Task: estimate the r²SCAN+rVV10 result for a sheet of BiSbSe2Te.
Answer: ionization potential 5.8 eV

Task: estimate the r2SCAN meta-GGA result for a 2D form of MoSe2 (bilayer, parallel stacking, Se over Se).
Answer: ionization potential 5.5 eV

Q: What does HSE06 hybrid DFT give for a 2D form of WS2 (bilayer, 180° twist, S above a hollow site)?
A: The ionization potential is 5.8 eV.

Task: estimate the DFT-LDA result for a sheet of GeBiSbS4 (remark: doubtful).
Answer: ionization potential 6.3 eV

Q: What does r2SCAN meta-GGA give for a 2D form of MoTe2 (untwisted bilayer, Te facing a hollow of the other layer) (remark: doubtful)?
A: The ionization potential is 5.0 eV.

Q: What does PBE+D3(BJ) give for a 2D form of InS (bilayer, 0° twist, S atop In)?
A: The ionization potential is 6.1 eV.

Q: What does r²SCAN+D4 give for a 2D form of ordered In0.5Ga0.5S (bilayer, 180° twist, S above a hollow site) (remark: doubtful)?
A: The ionization potential is 6.6 eV.

Task: estimate the PBE+D3(BJ) result for a sheet of BiSbTe3 (remark: doubtful).
Answer: ionization potential 5.0 eV

Q: What does DFT (PBE) give for a 2D form of GeSb2Te4 (bilayer, 180° twist, Te on top of Te) (remark: doubtful)?
A: The ionization potential is 4.2 eV.

Q: What does DFT-LDA give for a 2D form of BiSbSeTe2?
A: The ionization potential is 5.4 eV.

Task: estimate the rev-vdW-DF2 result for a sheet of GaSe (two layers, turned 180°, Se over Ga).
Answer: ionization potential 5.7 eV

Q: What does HSE06@PBE give for a 2D form of Bi2SeTe2 (bilayer, parallel stacking, Te over Te) (remark: doubtful)?
A: The ionization potential is 5.9 eV.

Q: What does DFT-LDA give for a 2D form of InTe (bilayer, 180° twist, Te above a hollow site)?
A: The ionization potential is 5.0 eV.

Q: What does rev-vdW-DF2 give for a sheet of GeSc2Se2Te2 (two layers, parallel, Se over Te) (remark: doubtful)?
A: The ionization potential is 5.4 eV.

Q: What does PBE+D3(BJ) give for a sheet of InGaSeTe (two layers, turned 180°, Se over Te) (remark: doubtful)?
A: The ionization potential is 4.6 eV.

Q: What does revTPSS give for a 2D form of ScSbSe2Te (bilayer, one layer rotated by 180°, Te directly above Se) (remark: doubtful)?
A: The ionization potential is 4.0 eV.

Task: estimate the HSEsol result for a sheet of CdF2 (two layers, parallel, F over Cd).
Answer: ionization potential 10.3 eV

Q: What does rev-vdW-DF2 give for a sheet of WSeTe (two layers, turned 180°, Te over Se) (remark: doubtful)?
A: The ionization potential is 5.5 eV.

Q: What does PBE+D3(BJ) give for a 2D form of MoS2 (bilayer, one layer rotated by 180°, S directly above Mo)?
A: The ionization potential is 5.4 eV.

Task: estimate the r²SCAN+rVV10 result for a 2D form of SrPbPI (bilayer, 0° twist, Pb atop Sr) (remark: doubtful: the k-points may have missed a band edge, or a crossing of bands).
Answer: ionization potential 6.3 eV

Task: estimate the PBEsol+D3(BJ) result for a 2D form of ordered AlTe0.5Se0.5 (bilayer, one layer rotated by 180°, Se directly above Te) (remark: doubtful).
Answer: ionization potential 5.1 eV

Q: What does DFT-LDA give for a sheet of Bi2Te3 (two layers, parallel, Te over Bi)?
A: The ionization potential is 5.2 eV.

Task: estimate the PBE+D3(BJ) result for a 2D form of Bi2Se2Te (bilayer, one layer rotated by 180°, Se directly above Bi).
Answer: ionization potential 5.5 eV

Q: What does HSE06+D3(BJ) give for a 2D form of BiSbSe3 (2L, θ = 0°, Se aligned over a deeper Se atom) (remark: doubtful)?
A: The ionization potential is 5.6 eV.

Task: estimate the HSEsol result for a 2D form of SnO2 (bilayer, 180° twist, O on top of O).
Answer: ionization potential 9.6 eV

Task: estimate the DFT-LDA result for a sheet of PbHgTe2.
Answer: ionization potential 5.5 eV

Task: estimate the DFT-LDA result for a 2D form of WSTe (bilayer, one layer rotated by 180°, S directly above Te) (remark: doubtful).
Answer: ionization potential 3.4 eV

Task: estimate the HSE06 hybrid DFT result for a 2D form of NiBr2.
Answer: ionization potential 7.2 eV

Q: What does HSE06@PBE give for a 2D form of PtO2 (bilayer, 180° twist, O on top of O)?
A: The ionization potential is 8.1 eV.

Q: What does r²SCAN+rVV10 give for a 2D form of BP (bilayer, 180° twist, B above a hollow site)?
A: The ionization potential is 4.9 eV.

Q: What does SCAN give for a 2D form of GeC (bilayer, parallel stacking, C over C)?
A: The ionization potential is 4.9 eV.

Task: estimate the PBE+D3(BJ) result for a 2D form of Y2Te2Se (bilayer, 180° twist, Te on top of Te).
Answer: ionization potential 5.7 eV